DFT results

an O dangling bond (backed by two Hf) with added H near the interface of amorphous HfO2 on monolayer MoS2, 1.5 Å into the amorphous HfO2 from interface 2 by HSE06+D3(BJ) (remark: one site in one model; a lower structure may be missing; not checked against measurements) => binding energy (positive if bound) relative to interstitial H 5.4 Å into the amorphous HfO2 (Fermi level at the VBM of monolayer MoS2) -0.44 eV, binding energy (positive if bound) relative to interstitial H 5.4 Å into the amorphous HfO2 (Fermi level at mid-gap of monolayer MoS2) 0.64 eV, binding energy (positive if bound) relative to interstitial H 5.4 Å into the amorphous HfO2 (Fermi level at the CBM of monolayer MoS2) 0.64 eV